First-principles data

At the r²SCAN+rVV10 with PBEsol's Born charges and ε∞ level, rutile TiO2 with 4 Ti replaced by Al and 2 oxygen vacancies in a supercell of 12 formula units (one quasi-random cell, stress-free, space group Pm, the ideal rutile cell's axes a ≤ b, single domain at 0 K and fixed strain) (remark: this method missed its lab check; undoped rutile TiO2 comes out much too soft) shows a lowest principal static permittivity of 32.2, a middle principal static permittivity of 37.5 and a highest principal static permittivity of 40.9.
According to r²SCAN + T-matrix and Boltzmann transport, a barium-for-gallium substitution in GaN (charge -1, no free-carrier scattering, 1e20 defects/cm³) (remark: this method missed its lab check on dopants that give free carriers; the defect's scattering is probably a little low) has a lattice thermal conductivity at 300 K (perpendicular to c) of 81.0 W/(m K) and a lattice thermal conductivity at 300 K (along c) of 79.4 W/(m K).
At the ωB97M-V/SMD//B3LYP-D4 with no outer waters level, C4H6NO4⁻(aq) (singlet, protonated at amine N; ligand, in any protonation state: L-aspartate) shows a HOMO energy of -9.664 eV, a LUMO energy (may be a diffuse state) of 1.044 eV, a continuum solvation energy of -375.9 kJ/mol and a dipole moment (about the center of mass) of 15.91 D.
At the PBEsol + Boltzmann transport with electron-phonon scattering level, ZrNiBi (F-43m) (remark: the same calculation in r2SCAN missed its lab check on Hall coefficients for a constant mean free path) shows an ordinary weak-field Hall coefficient at 295 K (negative if electron-like) of -2.37 ×10⁻¹⁰ m³/C and a phonon-limited Hall mobility at 295 K of 4.8 cm²/(V s).
According to PBEsol, antisite aluminum on the scandium sublattice in L12 Al3Sc (remark: not checked against measurements) has an isotropic principal value of the elastic dipole (positive if it expands the crystal) of 0.4 eV.
At the r²SCAN+rVV10 level, w-AlN:Lu with Lu at 33.3% of cation sites ((0001) film at 0% biaxial strain, one quasi-random Al32Lu16N48 cell, single domain) (remark: not checked against measurements) shows an elastic constant C11 of 284 GPa, an elastic constant C12 of 139 GPa, an elastic constant C13 of 128 GPa, an elastic constant C33 of 228 GPa and an elastic constant C44 of 89 GPa.
At the RPBE ΔSCF on r²SCAN+rVV10 geometries level, a surface Ru atom (bonded to 2 H and 9 Ru; 1.2 Å below the adsorbate-free surface's top heavy atom) beside intact adsorbed H2 on Ru(0001) surface with a 1/4 ML p(2×2) oxygen adlayer in hcp hollow sites (coverage 0.99 per nm²) (remark: partly dissociated, with a bond stretched by over 18%) shows a core-level Ru 3d5/2 binding energy (from the Fermi level, calibrated to one measured line) of 279.70 eV and a core-level Ru 3d5/2 binding-energy shift (relative to the substrate's own line) of -0.30 eV.
According to LAK, CoAs2 (Pnnm) (r2SCAN structure, axes c < a < b) has a product ρλ of resistivity and mean free path (constant mean free path, along a) of 49.6 ×10⁻¹⁶ Ω m², a product ρλ of resistivity and mean free path (constant mean free path, along b) of 55.8 ×10⁻¹⁶ Ω m², a product ρλ of resistivity and mean free path (constant mean free path, along c) of 11.2 ×10⁻¹⁶ Ω m² and a product ρλ of resistivity and mean free path (constant mean free path, from the conductivity's mean over directions) of 23.6 ×10⁻¹⁶ Ω m².
According to ωB97X-D3(BJ), gaseous SnH2Et (name: ethyldihydridotin) has a Sn-H distance (center to ligand) of 1.721 Å, a Sn-C distance (center to ligand) of 2.154 Å, a C-Sn-H angle of 109 degrees and a H-Sn-H angle of 107 degrees.
At the transition-state theory on HSE06-D3(BJ)//r²SCAN+rVV10 level, tricarbonyl(trimethylenemethane)ruthenium adsorbed on a full inhibitor layer of 2,2,6,6-tetramethyl-3,5-heptanedione (enol) (bound by Hthd + OH* → C11H19O2* + H2O; 1.4 per nm²) on amorphous SiO2 film surface with an areal OH density of 4.1/nm² (1.45 nm² cell) (remark: not checked against measurements; one patch of a glass that a learned potential made; the reference layer relaxed to a lower form; the slab has a lower form; with estimated vibrations) shows a log10 of the rate constant of molecular desorption in s⁻¹ (150 °C) of 12.2.
According to rev-vdW-DF2, atomic I adsorbed on Al-terminated θ-CuAl2(001) precovered with 10.9 F per nm² (1.46 nm² cell) (remark: the surface itself rearranges; the layer has a lower arrangement that the search missed; the search may have missed a lower arrangement of the layer; may include a further rebuilding of the surface) has a net Bader charge on the adsorbate of -0.64 e, a work function change on adsorption of -0.26 eV and a highest harmonic wavenumber of the adsorbate of 126 cm-1.
According to r2SCAN, interstitial H in amorphous In-Ga-Zn oxide (In:Ga:Zn = 2:1:1) (mean over O sites bonded to 3 In + 1 Ga) (remark: a learned potential made the glass; not checked against measurements) has an energy relative to the average O site (charge +1) of 0.18 eV.
At the r²SCAN+rVV10//rev-vdW-DF2 level, an adlayer of acac on Si-terminated NiSi2(111) (1.54 nm² cell, acac: acetylacetonate) (remark: not checked against measurements; lies above a mixture of thinner and denser layers in rev-vdW-DF2) shows a mean formation energy per adsorbate (3.3 per nm², against CH4(g), H2O(g) and H2(g)) of 4.89 eV.
According to r²SCAN+rVV10, the perovskite phase of BaTiO3 ((001) film clamped to the lattice of SrRuO3, space group P4mm) (remark: not checked against measurements) has a mean bond length of Ba of 2.815 Å, a shortest bond of Ba of 2.770 Å, an effective coordination number of Ba of 11.7, a largest displacement of Ba from its ideal site of 0.13 Å, a mean bond length of Ti of 1.935 Å and a shortest bond of Ti of 1.822 Å.
At the HSE06 on r²SCAN geometries level, an In atom (bonded to 5 O; to 6 O without the defect; 2.35 Å from the defect) at an O vacancy holding one H (charge +1; as H on metal; the missing O was bonded to 3 In and 1 Zn; nearest metals Zn at 1.9 Å, In at 2.1 Å, In at 2.2 Å, In at 2.4 Å and In at 3.6 Å) in amorphous InGaZnO_x (In/Ga/Zn molar ratio 4/1/1) (remark: such values missed their lab check, which had only other elements; a learned potential made the glass; the sign means little, as η is near 1) shows a quadrupole coupling C_Q of ¹¹⁵In of -199 MHz.
At the rev-vdW-DF2 level, Ti(N(CH3)2)(NH3)Cp adsorbed on N/Ti-terminated TiN(100) shows a shortest bond from adsorbate Ti to surface N of 2.03 Å, a shortest bond from adsorbate Ti to surface Ti of 2.92 Å, a shortest bond from adsorbate N to surface Ti of 2.22 Å, a longest Ti-N bond length within the adsorbate of 2.34 Å, a longest C-N bond length within the adsorbate of 1.47 Å and a longest Ti-C bond length within the adsorbate of 2.40 Å.
According to LAK on r²SCAN geometries, an In atom (bonded to 5 O at 2.09 to 2.27 Å) in amorphous In2O3 (a-In2O3) (defect-free, quenched sample 2) (remark: such values missed their lab check, which had only other elements; a learned potential made the glass) has a quadrupole coupling C_Q of ¹¹⁵In of 127 MHz.
At the ωB97X-D3(BJ) level, gaseous HfO2⁻ (doublet, anion of: hafnium dioxide) shows a Hf-O distance (center to ligand) of 1.820 Å and a O-Hf-O angle of 114 degrees.
At the scalar-relativistic PBE0 level, a single gas-phase pair of neutral K and Rb atoms (lowest electronic state found, spin-unrestricted) (remark: unlike r2SCAN's) shows a net number of unpaired spins (1.1 Å apart) of 2.
According to TASK on r²SCAN geometries, ZnO (P63mc) with In on 1.39% of the Zn sites (5.9×10²⁰ cm⁻³) (periodic array of neutral dopants, at the undoped r2SCAN lattice, no spin-orbit coupling) (remark: the same calculation in HSE06 missed its lab check) has a rise of the absorption edge (undoped host with as many electrons in rigid bands) of 0.882 eV, an optical effective mass (undoped host with as many electrons in rigid bands) of 0.398 m_e and a unscreened plasma energy (undoped host with as many electrons in rigid bands) of 1.43 eV.
According to RPBE, boron on Si sites in the tetragonal WSi2(110) / Ta-terminated WC-type TaN(0001) coincidence interface (one solute atom per 0.71 nm², matched at 4:9 surface cells, rotated by 0.2°, TaN strained by 3.1% and 2.3%) (remark: the same calculation in r2SCAN missed its lab check; an idealized interface, with no sites tried inside the TaN; the conductor would break within itself first) has a Rice-Wang change in the work of separation per solute atom (negative if embrittling) (solute on the TaN fracture surface) of 0.33 eV.
According to PBEsol, the vacancy-mediated Si self-diffusion jump in orthorhombic LuSi (Cmcm, no. 63) (2.47 Å jump with fractional vector 0, 0.16, -0.5) (remark: not checked against measurements) has an energy barrier of 0.72 eV.
At the r²SCAN+rVV10 level, the reaction H* + H* → H2(g) (recombinative desorption) at the two atoms of one dimer (Si-H and Si-H) on H/Si(001)-(2×1) with one subsurface C atom under the active site (2.36 nm² cell) (remark: not checked against measurements) shows a reaction energy (to the separated products) of 2.26 eV, a reaction energy (to the adsorbed products, before desorption) of 2.20 eV and a desorption energy of the gaseous product of 0.06 eV.
At the B2GP-PLYP-D3(BJ)//ωB97X-D3(BJ) level, the process RhBr(g) + e⁻ → Rh(g) + Br⁺(g) + 2e⁻ (remark: not checked against measurements; includes a large, rough spin-orbit shift; a ground state's spin is unsure; an atom's spin-orbit lowering may be too small) shows a thermochemical threshold energy at 0 K of 14.73 eV.